* Pd2AuZn3 in P4/mmm, +1% (001) biaxial strain: PET-OMAD-S (machine-learned potential) strain energy 0.617 meV per atom, mean in-plane stress (negative in compression) 0.661 GPa
* WC-type MoP, +2% (11-20) biaxial strain, out-of-plane dimension fixed: PET-OMat-S (machine-learned potential) strain energy 19.86 meV per atom, mean in-plane stress (negative in compression) 10.36 GPa
* Sn4SSeTe2 in R3m, +3.6% (11-20) biaxial strain: optB88-vdW (remark: doubtful: the cells may differ in a second way, such as a distortion that only some of them made, so their differences needn't come from the stated change) strain energy 13.15 meV per atom
* AuPS2 in Pm, +2% (100) biaxial strain: rev-vdW-DF2 strain energy 5.981 meV per atom, mean in-plane stress (negative in compression) 2.114 GPa
* ordered Hg0.5Zn0.5S in Pna2_1, -1% (001) biaxial strain: Stillinger-Weber (force field) strain energy 1.411 meV per atom, mean in-plane stress (negative in compression) -1.048 GPa
* wurtzite InP, -1.5% (10-10) biaxial strain: DFT (PBEsol) strain energy 4.776 meV per atom, mean in-plane stress (negative in compression) -1.932 GPa
* InGaAl2P4 in Amm2, +0.5% (001) biaxial strain: DFT (r2SCAN) strain energy 0.417 meV per atom, mean in-plane stress (negative in compression) 0.637 GPa
* cubic perovskite SrSiO3, ε_[110] = +3%, uniaxial: DFT (r2SCAN) strain energy 10.31 meV per atom, uniaxial stress σ (positive in tension) 11.14 GPa